First-principles data

formula; system; functional; remark; result
amorphous InGaZnO4; O atom (neighbours Ga at 1.80 Å (which has 4 O), Zn at 1.90 Å (4 O), Zn at 1.95 Å (4 O)), quenched structure 2, no defects, broadening of 1 eV, energy axis shifted so the ZnO peak matches experiment; r²SCAN with half a core hole; "such values missed their lab check; a learned potential made the glass"; "onset of the O K-edge absorption (where the cross-section reaches 0.25 Mb) 532.45 eV; centroid of the O K-edge absorption (over 528 to 548 eV) 538.84 eV; peak energy of the O K-edge absorption (the only peak) 535.7 eV"
amorphous In-Zn-O with In:Zn = 1:3; O atom (neighbours Zn at 1.96 Å (which has 4 O), Zn at 2.05 Å (4 O), In at 2.07 Å (5 O), Zn at 2.36 Å (5 O), Zn at 2.44 Å (5 O)), quenched structure 2, no defects, broadening of 1 eV, energy axis shifted so the ZnO peak matches experiment; LAK with a full core hole on r²SCAN geometries; "such values missed their lab check; a learned potential made the glass"; "onset of the O K-edge absorption (where the cross-section reaches 0.25 Mb) 531.57 eV; centroid of the O K-edge absorption (over 528 to 548 eV) 538.32 eV; peak energy of the O K-edge absorption (1st of 3 peaks) 533.5 eV; peak energy of the O K-edge absorption (2nd of 3 peaks) 544.9 eV; peak energy of the O K-edge absorption (3rd of 3 peaks) 546.4 eV"